First-principles data

* monoclinic Sc6Bi2SbS3 [C2/m, no. 12]: r²SCAN shortest distance from Sb to its first shell of neighbours 2.913 Å, longest distance from Sb to its first shell of neighbours 2.914 Å
* monoclinic Co2SbAsS2 [P2_1, no. 4]: HSE shortest distance from Sb to its first shell of neighbours 2.434 Å, longest distance from Sb to its first shell of neighbours 2.470 Å
* monoclinic BiSbTe5 [Cm, no. 8]: r2SCAN+D3(BJ) shortest distance from Sb to its first shell of neighbours 2.872 Å, longest distance from Sb to its first shell of neighbours 3.475 Å
* monoclinic AlGa2P2Sb [Cm, no. 8]: r²SCAN shortest distance from Sb to its first shell of neighbours 2.588 Å, longest distance from Sb to its first shell of neighbours 2.653 Å
* monoclinic InGa2Al3As4Sb2 [Cm, no. 8]: r²SCAN shortest distance from Sb to its first shell of neighbours 2.587 Å, longest distance from Sb to its first shell of neighbours 2.773 Å
* InSb [Cmcm]: r²SCAN (remark: doubtful: the k-mesh, or the interpolation on it, may be too coarse) shortest distance from Sb to its first shell of neighbours 2.850 Å